According to r2SCAN, Zr2AlSe (Cmcm) has a Zr 4d PDOS at EF (states/eV/Zr atom) of 0.72, an Al 3p PDOS at EF (states/eV/Al atom) of 0.13 and a Se 4p PDOS at EF (states/eV/Se atom) of 0.057.
According to r2SCAN, La2Pt8Ge (Amm2, no. 38) has a La 5d PDOS at EF (states/eV/La atom) of 0.30, a La 4f PDOS at EF (states/eV/La atom) of 0.046, a Pt 5d PDOS at EF (states/eV/Pt atom) of 0.36, a Ge 4s PDOS at EF (states/eV/Ge atom) of 0.044 and a Ge 4p PDOS at EF (states/eV/Ge atom) of 0.29.
According to r2SCAN, Ni2Rh9Ir (P4/mmm, no. 123) has a Ni 3d PDOS at EF (states/eV/Ni atom) of 0.80, a Rh 4d PDOS at EF (states/eV/Rh atom) of 0.97 and an Ir 5d PDOS at EF (states/eV/Ir atom) of 1.05.
At the r2SCAN level, Sr5Ru2N6 (C2/c, no. 15) shows a Sr 4d PDOS at EF (states/eV/Sr atom) of 0.26, a Ru 4d PDOS at EF (states/eV/Ru atom) of 1.18 and a N 2p PDOS at EF (states/eV/N atom) of 0.27.
According to r2SCAN, MgGa5 (Cm) has a Ga 4s PDOS at EF (states/eV/Ga atom) of 0.10 and a Ga 4p PDOS at EF (states/eV/Ga atom) of 0.29.
According to r2SCAN, Mg2FeRh3 (P4/mmm) has a Fe 3d PDOS at EF (states/eV/Fe atom) of 0.13 and a Rh 4d PDOS at EF (states/eV/Rh atom) of 0.30.
According to r2SCAN, Zr2CuSb (P21/m) has a Zr 4d PDOS at EF (states/eV/Zr atom) of 1.16, a Cu 3d PDOS at EF (states/eV/Cu atom) of 0.17, a Sb 5s PDOS at EF (states/eV/Sb atom) of 0.009 and a Sb 5p PDOS at EF (states/eV/Sb atom) of 0.080.
According to r2SCAN, ScRhIr2B (P4/mmm, no. 123) has a Sc 3d PDOS at EF (states/eV/Sc atom) of 0.030, a Rh 4d PDOS at EF (states/eV/Rh atom) of 0.92, an Ir 5d PDOS at EF (states/eV/Ir atom) of 0.75 and a B 2p PDOS at EF (states/eV/B atom) of 0.017.
According to r2SCAN, Rh5Cu2SiB2 (P4/mbm, no. 127) has a Rh 4d PDOS at EF (states/eV/Rh atom) of 0.50, a Cu 3d PDOS at EF (states/eV/Cu atom) of 0.28, a Si 3p PDOS at EF (states/eV/Si atom) of 0.18 and a B 2p PDOS at EF (states/eV/B atom) of 0.14.
According to r2SCAN, NbVCAs (P63mc, no. 186) has a Nb 4d PDOS at EF (states/eV/Nb atom) of 0.55, a V 3d PDOS at EF (states/eV/V atom) of 0.99, a C 2p PDOS at EF (states/eV/C atom) of 0.071, an As 4s PDOS at EF (states/eV/As atom) of 0.015 and an As 4p PDOS at EF (states/eV/As atom) of 0.15.
According to r2SCAN, YNi2RuB (P4/mmm, no. 123) has an Y 4d PDOS at EF (states/eV/Y atom) of 0.031, a Ni 3d PDOS at EF (states/eV/Ni atom) of 0.20, a Ru 4d PDOS at EF (states/eV/Ru atom) of 0.16 and a B 2p PDOS at EF (states/eV/B atom) of 0.084.
At the r2SCAN level, Zr3IrC (Cmcm, no. 63) shows a Zr 4d PDOS at EF (states/eV/Zr atom) of 0.88, an Ir 5d PDOS at EF (states/eV/Ir atom) of 0.45 and a C 2p PDOS at EF (states/eV/C atom) of 0.15.
At the r2SCAN level, δ-Ni2Al3 shows a Ni 3d PDOS at EF (states/eV/Ni atom) of 0.23 and an Al 3p PDOS at EF (states/eV/Al atom) of 0.17.
According to r2SCAN+rVV10, K3Tl4I8 (C2/m) has a Tl 6s PDOS at EF (states/eV/Tl atom) of 0.15, a Tl 6p PDOS at EF (states/eV/Tl atom) of 0.002 and an I 5p PDOS at EF (states/eV/I atom) of 0.17.
At the r2SCAN level, Ti5Al3 (Cmmm, no. 65) shows a Ti 3d PDOS at EF (states/eV/Ti atom) of 0.92 and an Al 3p PDOS at EF (states/eV/Al atom) of 0.15.
At the r2SCAN level, PtCu15Zn4 (P4/mmm, no. 123) shows a Pt 5d PDOS at EF (states/eV/Pt atom) of 0.22, a Cu 3d PDOS at EF (states/eV/Cu atom) of 0.097 and a Zn 3d PDOS at EF (states/eV/Zn atom) of 0.007.